We ran DFT-HSE06 on an orthorhombic AgGaS₂(010) slab (terminated by S over AgGa, from the bulk band edges) and found that its electron affinity (EA) is 4.24 eV.